DFT results

TiVO4 in I-4m2 was studied in LAK (remark: doubtful: it includes the strain energy of another functional's geometry), where its formation energy equals -3.0 eV/atom. Within rev-vdW-DF2, SnS2O6 in P-3m1 is found to have a formation energy of -1.3 eV/atom. Within SevenNet-l3i5 (machine-learned potential), Nb2Pd intermetallic in P4/nmm is found to have a formation energy of -0.2 eV/atom. Within r2SCAN, CaMgSTe in Amm2 is found to have a formation energy of -1.6 eV/atom. Within RPA@PBEsol, Fe7Co intermetallic in I4/mmm (remark: doubtful: it includes the strain energy of another functional's geometry) is found to have a formation energy of 0.0 eV/atom. Within LDA, CrRuGa intermetallic in P3m1 (remark: doubtful: it includes the strain energy of another functional's geometry) is found to have a formation energy of 0.0 eV/atom. Within PET-MAD-S 1.6+D3(BJ) (machine-learned potential), MoWAs2Br2 in P3m1 is found to have a formation energy of -0.3 eV/atom. Y2ZnIn intermetallic in Fm-3m was studied in PBEsol, where its formation energy equals -0.5 eV/atom. Nb2VPd12 intermetallic in I4/m was studied in SevenNet-0 (machine-learned potential), where its formation energy equals -0.4 eV/atom. TaMo7 in Immm was studied in HSE06, where its formation energy equals -0.1 eV/atom. cadmium mercury zinc selenide (CdHg3Zn4Se8) in P3m1 was studied in BEEF-vdW (remark: doubtful: it includes the strain energy of another functional's geometry), where its formation energy equals -0.4 eV/atom. Within r2SCAN, MgZrRuRh intermetallic in P-43m is found to have a formation energy of -0.6 eV/atom.